| compound | symmetry | case | functional | result |
|---|---|---|---|---|
| PbSe | - | sheet, -1% biaxial strain in its plane | LAK | reciprocal of the direction-averaged inverse hole effective mass 0.134 m_0 |
| RbCsGe₂Cl₆ | Pm, #6 | uniaxial [100] strain of +1.6% | DFT (PBEsol) | maximum first-shell bond length around germanium 2.338 Å; mean strain normal to the load axis -0.484 % |